Calculated properties

Calculations on an ultrathin sheet of ordered WSe1.5S0.5 with PBE (remark: doubtful) yield an IP of 5.37 eV. With HSE06, we obtain for an ultrathin sheet of H2FeO2 (-1% equibiaxial in-plane strain) an IP of 2.44 eV. With PBE, we obtain for a sheet of In6Se5S (-1% biaxial strain in its plane) (remark: doubtful) an IP of 6.01 eV. With PBEsol, we obtain for an ultrathin sheet of ZnCaCl4 an IP of 7.90 eV.